single V atom adsorbed on Hf(0001) by transition-state theory on RPBE with PBEsol's prefactor (remark: the same calculation in r2SCAN+rVV10 missed its lab check on barriers; the slab's magnetism may be an artefact; only a scale, as the barrier is under 3 kT) → rate per path of hopping in the easiest direction (25 °C) 4.8e+11 s⁻¹, rate per path of hopping in the easiest direction (100 °C) 6.2e+11 s⁻¹, rate per path of hopping in the easiest direction (250 °C) 8.4e+11 s⁻¹, rate per path of hopping in the easiest direction (400 °C) 1e+12 s⁻¹
single W adatom on Cu(111) with 0.25 ML Mn substituted into the top layer by transition-state theory on PBEsol (remark: not checked against measurements; a lower route may have been missed; functionals disagree on its spin; the added element's arrangement is assumed) → rate per path of hopping in the easiest direction (25 °C) 2.9e-10 s⁻¹, rate per path of hopping in the easiest direction (100 °C) 7e-06 s⁻¹, rate per path of hopping in the easiest direction (250 °C) 0.70 s⁻¹, rate per path of hopping in the easiest direction (400 °C) 420 s⁻¹
a single Cu adatom on Ag(111) under 1.5% of biaxial compression by transition-state theory on PBEsol with r2SCAN+rVV10's prefactor (remark: not checked against measurements; only a scale, as the barrier is under 3 kT) → rate per path of hopping in the easiest direction (100 °C) 1.6e+11 s⁻¹, rate per path of hopping in the easiest direction (250 °C) 3.2e+11 s⁻¹, rate per path of hopping in the easiest direction (400 °C) 4.9e+11 s⁻¹
single Mn atom adsorbed on Pt(100) by transition-state theory on RPBE with r2SCAN+rVV10's prefactor (remark: the same calculation in r2SCAN+rVV10 missed its lab check on barriers) → rate per path of hopping in the easiest direction (25 °C) 0.042 s⁻¹, rate per path of hopping in the easiest direction (100 °C) 27 s⁻¹, rate per path of hopping in the easiest direction (250 °C) 43000 s⁻¹, rate per path of hopping in the easiest direction (400 °C) 2.6e+06 s⁻¹
a single W adatom on Ru(0001) with Ir in a quarter of its top layer by transition-state theory on r2SCAN+rVV10 (remark: not checked against measurements; the added element's arrangement is assumed) → rate per path of hopping in the easiest direction (25 °C) 0.72 s⁻¹, rate per path of hopping in the easiest direction (100 °C) 240 s⁻¹, rate per path of hopping in the easiest direction (250 °C) 180000 s⁻¹, rate per path of hopping in the easiest direction (400 °C) 7e+06 s⁻¹
single Ga atom adsorbed on W(110) by transition-state theory on RPBE with r2SCAN+rVV10's prefactor (remark: the same calculation in r2SCAN+rVV10 missed its lab check on barriers) → rate per path of hopping in the easiest direction (25 °C) 510000 s⁻¹, rate per path of hopping in the easiest direction (100 °C) 1.2e+07 s⁻¹, rate per path of hopping in the easiest direction (250 °C) 4.2e+08 s⁻¹, rate per path of hopping in the easiest direction (400 °C) 3.1e+09 s⁻¹
isolated In adatom on the clean (001) surface of tetragonal β-Mo<sub>2</sub>N-type W<sub>2</sub>N by transition-state theory on rev-vdW-DF2 (remark: the same calculation in r2SCAN+rVV10 missed its lab check on barriers; the surface is metastable, as it has a lower form) → rate per path of hopping in the easiest direction (25 °C) 34 s⁻¹, rate per path of hopping in the easiest direction (100 °C) 5500 s⁻¹, rate per path of hopping in the easiest direction (250 °C) 1.9e+06 s⁻¹, rate per path of hopping in the easiest direction (400 °C) 4.7e+07 s⁻¹
single Cl atom adsorbed on Ni(100) by transition-state theory on RPBE (remark: the same calculation in r2SCAN+rVV10 missed its lab check on barriers; only a scale, as the barrier is under 3 kT) → rate per path of hopping in the easiest direction (250 °C) 9.3e+10 s⁻¹, rate per path of hopping in the easiest direction (400 °C) 1.7e+11 s⁻¹
single Al atom adsorbed on Pd(100) by transition-state theory on RPBE with PBEsol's prefactor (remark: the same calculation in r2SCAN+rVV10 missed its lab check on barriers; the slab's magnetism may be an artefact) → rate per path of hopping in the easiest direction (25 °C) 3.4e-07 s⁻¹, rate per path of hopping in the easiest direction (100 °C) 0.0027 s⁻¹, rate per path of hopping in the easiest direction (250 °C) 74 s⁻¹, rate per path of hopping in the easiest direction (400 °C) 21000 s⁻¹
Cu adatom on monolayer WSe<sub>2</sub>, biaxial tensile strain ε = 1.5%, single-adatom limit by transition-state theory on rev-vdW-DF2 with r2SCAN+rVV10's prefactor (remark: the same calculation in r2SCAN+rVV10 missed its lab check on barriers; only a scale, as the barrier is under 3 kT) → rate per path of hopping in the easiest direction (400 °C) 3.4e+11 s⁻¹
single Nb atom adsorbed on Rh(100) by transition-state theory on RPBE with r2SCAN+rVV10's prefactor (remark: the same calculation in r2SCAN+rVV10 missed its lab check on barriers; the adatom is metastable, as it's lower once it enters or rearranges the surface) → rate per path of hopping in the easiest direction (25 °C) 1.3e-05 s⁻¹, rate per path of hopping in the easiest direction (100 °C) 0.037 s⁻¹, rate per path of hopping in the easiest direction (250 °C) 330 s⁻¹, rate per path of hopping in the easiest direction (400 °C) 52000 s⁻¹
one V adatom on the H-saturated 4H-SiC(0001) surface, a single H on each topmost Si atom by transition-state theory on HSE06//r2SCAN+rVV10 with r2SCAN+rVV10's prefactor (remark: the same calculation in r2SCAN+rVV10 missed its lab check on barriers; only a scale, as the barrier is under 3 kT) → rate per path of hopping in the easiest direction (250 °C) 5.2e+11 s⁻¹, rate per path of hopping in the easiest direction (400 °C) 9.1e+11 s⁻¹